O2 on the 2×1 reconstructed Ge(100) surface terminated by one H per dimer atom (coverage 0.78 per nm², reacted: 2 of its O on 1 Ge, inserted into a surface bond, and in the surface 1 Ge-Ge bond opened) was studied in RPBE-D3//r2SCAN+rVV10 (remark: not checked against measurements; other products may be lower), where its reaction energy for chemisorption from the gas, with reaction at the surface (negative = exothermic) equals -1.05 eV.
Within r2SCAN-D4//ωB97X-D3(BJ), gaseous ZnMe(GeH3) (name: (germyl)(methyl)zinc) (remark: not checked against measurements) is found to have an IP_vert of 8.89 eV, an adiabatic ionization energy of 8.41 eV, an adiabatic electron affinity Eea of 0.14 eV and a VDE (anion) of 0.88 eV.